compound	system	theory	remark	shortest Ga–Cl bond length [Å]	longest Ga-Cl bond distance [Å]	shortest Ga–O_surf bond distance [Å]	longest adsorbate–surface Ga–O bond [Å]	z coordinate relative to the highest non-hydrogen atom of the slab without adsorbate [Å]
bare amorphous InGaZnO4	Ga atom (bonded to 3 Cl, and to 2 O of the surface) of intact adsorbed GaCl3, coverage 0.86 per nm²	r2SCAN+rVV10	one small patch, and a learned potential made the glass; partly dissociated, with a bond stretched by over 18%	2.15	2.52	1.91	1.97	0.1